DFT results

## rhombohedral PdBi3 (space group R-3m, #166)
r²SCAN results
mass density: 10.19 g/cm3
signed distance to the hull of all other phases (positive above): 50 meV per atom
cohesive energy: 2.85 eV atom⁻¹
electronic DOS g(E_F): 0.41 per eV per atom

## orthorhombic Sr7Cu16ZnO24 (space group Pmm2, #25)
r²SCAN+U results
mass density: 5.56 g/cm3